{"compound": "Mg3SeTe2", "space_group": "P6_3mc", "method": "SevenNet-l3i5 (machine-learned potential)", "G_VRH [GPa]": 13.56, "Young's modulus (Voigt–Reuss–Hill average) [GPa]": 36.07, "stiffness matrix element C11 [GPa]": 55.47, "stiffness matrix element C12 [GPa]": 29.21, "stiffness matrix element C13 [GPa]": 23.05, "stiffness matrix element C33 [GPa]": 57.00}
{"compound": "TaVN2", "space_group": "P-6", "method": "DFT-PBE", "density of electronic states g(E) within roughly 0.4 eV on either side of the Fermi level [states/eV per atom]": 0.244}
{"compound": "Si8CGe7", "space_group": "C2", "system": "+1.5% equibiaxial strain in (001)", "method": "DFT-PBEsol", "energy relative to the unstrained structure [meV/atom]": 4.915, "average in-plane normal stress (+ tensile, − compressive) [GPa]": 2.675}
{"compound": "SbTlSe2", "space_group": "R-3m", "method": "DFT-PBEsol", "density [g/cm³]": 7.301, "⟨dNN⟩ [Å]": 2.956, "unit cell dimension a [Å]": 4.151, "cell parameter along the c axis [Å]": 22.14, "Sb-site bond length averaged over the 6 nearest neighbours [Å]": 2.882}
{"compound": "Al4SbPAs2", "space_group": "Pm", "method": "DFT-PBEsol", "frequency of the lowest Γ-point optical mode (negative values denote imaginary frequencies) [cm-1]": 52.56}
{"compound": "WSSe", "system": "sheet, +1.6% biaxial strain in its plane", "method": "DFT-PBE", "remark": "doubtful", "electron affinity χ [eV]": 4.36}
{"compound": "CHf2O6", "space_group": "C2", "method": "mBJ", "electron effective mass [mₑ]": 1.83}
{"compound": "In2AsSb", "space_group": "P-4m2", "method": "DFT-PBE", "unit cell dimension a [Å]": 4.540, "cell parameter along the c axis [Å]": 6.407, "density [g/cm³]": 5.360, "⟨dNN⟩ [Å]": 2.749}
{"compound": "AgTh2", "space_group": "I4/mcm", "method": "DFT-PBEsol", "G_VRH [GPa]": 29.40, "Young's modulus (Voigt–Reuss–Hill average) [GPa]": 78.83, "stiffness matrix element C11 [GPa]": 120.3, "stiffness matrix element C12 [GPa]": 70.47, "stiffness matrix element C13 [GPa]": 60.96, "stiffness matrix element C33 [GPa]": 117.1}
{"compound": "W4SeS7", "space_group": "R3m", "system": "-0.5% equibiaxial strain in (0001)", "method": "HSE06@PBE", "calculated band gap [eV]": 1.39}
{"compound": "WVC2", "space_group": "Pmm2", "system": "-1.5% equibiaxial strain in (001)", "method": "DFT-PBEsol", "V/N [Å³/atom]": 9.5}
{"compound": "NiPtZr2Ge2", "space_group": "P-4m2", "method": "SevenNet-l3i5+D3(BJ) (machine-learned potential)", "remark": "without LO-TO splitting", "highest Γ-point phonon frequency [cm-1]": 237}
{"compound": "CaLiP", "space_group": "P-62m", "system": "+2% biaxial strain in (0001), no Poisson relaxation", "method": "DFT-PBEsol", "hole effective mass (harmonic mean over directions) [mₑ]": 0.319, "energy relative to the unstrained structure [meV/atom]": 5.054, "average in-plane normal stress (+ tensile, − compressive) [GPa]": 2.231}
{"compound": "SnGeTe2", "space_group": "P4/mmm", "method": "DFT-PBEsol", "unit cell dimension a [Å]": 4.318, "cell parameter along the c axis [Å]": 6.122, "density [g/cm³]": 6.496, "⟨dNN⟩ [Å]": 3.053, "smallest first-neighbour distance of tin [Å]": 3.053, "first-shell Sn bond distance (max.) [Å]": 3.061}
{"compound": "In2PAs", "space_group": "P3m1", "system": "P3m1 order with 33% unlike pairs", "method": "GFN1-xTB (tight binding)", "V/N [Å³/atom]": 27.3}
{"compound": "Sc2InN3", "space_group": "P-3m1", "method": "DFT-PBEsol", "static dielectric constant κ": 45.1}